Computed values

Calculations on AlLa3Se7V (space group P63) with r²SCAN+rVV10 and HSE06 yield a largest squared electromechanical coupling factor for thickness-shear vibration of 16.6 %, a largest thin-film piezoelectric coefficient e_31,f of 1.18 C/m2 and a maximum energy harvesting figure of merit of 8.3 GPa. Calculations on SSe4Zn5 (space group R3m) (at 300 K) with r²SCAN yield a phonon thermal conductivity along the a axis of 16 W m⁻¹ K⁻¹, a b-direction phonon thermal conductivity k_ph of 16 W m⁻¹ K⁻¹ and a lattice part of the thermal conductivity along c of 13 W m⁻¹ K⁻¹. Calculations on electron transport in CdIn4P4S (space group R3m) with HSE06 + spin-orbit coupling yield a maximum power factor divided by relaxation time at 300 K of 1.2 ×10¹⁰ W/(m K² s), a maximum power factor divided by relaxation time at 600 K of 3.4 ×10¹⁰ W/(m K² s) and a maximum power factor divided by relaxation time at 900 K of 6.0 ×10¹⁰ W/(m K² s). Calculations on AlGaSe3 (space group Cmc21) with r²SCAN+rVV10 and r²SCAN (remark: signs depend on the cell's orientation) yield an e15 coefficient of -0.23 C/m2, an e24 coefficient of -0.06 C/m2, an e31 coefficient of -0.22 C/m2, an e32 coefficient of -0.02 C/m2 and an e33 coefficient of 0.04 C/m2.